crystal, space group, theory, relative total energy (P63/m phase taken as zero) [meV per atom]
gamma-Si3N4, Fd-3m, PBE+D3, 81.75